r2SCAN gives ZnScSe₂ [No. 166] a lowest optical-branch frequency at the BZ center (negative for an imaginary mode) of 70.22 1/cm, an e-ph resistivity at 300 K (I ∥ ab) of 69.40 μΩ cm, a phonon-limited resistivity along the c axis at 300 K of 44.58 μΩ cm, an e-ph coupling constant of 0.379 and a mean free path of electrons at 300 K of 4.215 nm.

r2SCAN gives LuCuO2 [R-3m] (+2% biaxial strain in the (10-10) plane) a lowest optical-branch frequency at the BZ center (negative for an imaginary mode) of 111.4 1/cm.

r2SCAN gives IrSb [No. 194] (+2.4% uniaxial strain along [1-100]) a lowest optical-branch frequency at the BZ center (negative for an imaginary mode) of 29.99 1/cm.

PBEsol predicts that MoCoRh₅In [No. 47] has a lowest optical-branch frequency at the BZ center (negative for an imaginary mode) of 121.2 1/cm.

PBEsol gives ilmenite-type zinc metatitanate (+1.2% biaxial strain in the (0001) plane) a lowest optical-branch frequency at the BZ center (negative for an imaginary mode) of 130.9 1/cm, an orientationally averaged electronic relative permittivity εr,∞ of 5.938, a directionally averaged long-wavelength refractive index of 2.437 and a Δn (ne − no) of -0.262.

MACE-MPA-0 (machine-learned potential) predicts that SrRhGa [No. 129] has a lowest optical-branch frequency at the BZ center (negative for an imaginary mode) of 85.26 1/cm.

PBEsol predicts that CsSr2F5 [I4/mmm] has a lowest optical-branch frequency at the BZ center (negative for an imaginary mode) of -50.24 1/cm, an orientationally averaged electronic relative permittivity εr,∞ of 2.284, a directionally averaged long-wavelength refractive index of 1.511 and a Δn (ne − no) of -0.026.

r2SCAN predicts that NaSbSe₂ [No. 166] (+1.5% biaxial strain in the (11-20) plane) has a lowest optical-branch frequency at the BZ center (negative for an imaginary mode) of 31.39 1/cm.

PBEsol gives Zr₃Sc₂Zn [No. 123] a lowest optical-branch frequency at the BZ center (negative for an imaginary mode) of 70.98 1/cm.

PET-MAD-S 1.6 (machine-learned potential) predicts that Ga₅Sb₃Te₃ [No. 25] has a lowest optical-branch frequency at the BZ center (negative for an imaginary mode) of 35.55 1/cm.

PET-OMAD-S (machine-learned potential) predicts that Sn₂CSi [No. 160] has a lowest optical-branch frequency at the BZ center (negative for an imaginary mode) of -53.48 1/cm.

PBEsol gives cubic perovskite calcium metastannate a lowest optical-branch frequency at the BZ center (negative for an imaginary mode) of -140.7 1/cm.

r2SCAN gives Hf₃Zn [No. 221] a lowest optical-branch frequency at the BZ center (negative for an imaginary mode) of 123.1 1/cm.

PBEsol predicts that ZrNi2Si2 [I4/mmm] has a lowest optical-branch frequency at the BZ center (negative for an imaginary mode) of 171.1 1/cm.

PBEsol predicts that CaO2 [Pna21] (-3% biaxial strain in the (001) plane) has a lowest optical-branch frequency at the BZ center (negative for an imaginary mode) of 130.4 1/cm, an orientationally averaged electronic relative permittivity εr,∞ of 3.568 and a directionally averaged long-wavelength refractive index of 1.889. Experimentally, unstrained CaO2 (tetragonal, I4/mmm) has a refractive index of 1.895 (at 589 nm).

PBEsol gives LaY₂LuO₆ [No. 156] (-0.5% biaxial strain in the (0001) plane) a lowest optical-branch frequency at the BZ center (negative for an imaginary mode) of 67.49 1/cm, an orientationally averaged electronic relative permittivity εr,∞ of 4.663, a directionally averaged long-wavelength refractive index of 2.159 and a Δn (ne − no) of -0.036.

r2SCAN predicts that SnCd₄Se₅ [No. 82] has a lowest optical-branch frequency at the BZ center (negative for an imaginary mode) of 36.99 1/cm.

LDA predicts that NaLiTe [No. 129] has a lowest optical-branch frequency at the BZ center (negative for an imaginary mode) of 70.83 1/cm.

PBEsol predicts that L12 TiCo₃ (+2.4% biaxial strain in the (110) plane, other dimensions held) has a lowest optical-branch frequency at the BZ center (negative for an imaginary mode) of 163.4 1/cm.

PBEsol gives ordered Hf₀.₅Zr₀.₅O₂ [No. 31] (-3% uniaxial strain along [100]) a lowest optical-branch frequency at the BZ center (negative for an imaginary mode) of 98.67 1/cm, an orientationally averaged electronic relative permittivity εr,∞ of 6.046 and a directionally averaged long-wavelength refractive index of 2.459.

PBEsol predicts that ZrTiSi2 [Amm2] has a lowest optical-branch frequency at the BZ center (negative for an imaginary mode) of 176.2 1/cm, an e-ph coupling constant of 0.147 and a mean free path of electrons at 300 K of 17.19 nm.

MACE-MPA-0 (machine-learned potential) gives Ni₂AgIn₃ [No. 65] a lowest optical-branch frequency at the BZ center (negative for an imaginary mode) of 55.19 1/cm.

PET-OMat-S (machine-learned potential) gives ordered In₀.₅Al₀.₅P₀.₇₅As₀.₂₅ [No. 160] a lowest optical-branch frequency at the BZ center (negative for an imaginary mode) of 39.82 1/cm.

PBEsol gives TaRu₃ [No. 194] a lowest optical-branch frequency at the BZ center (negative for an imaginary mode) of 50.44 1/cm.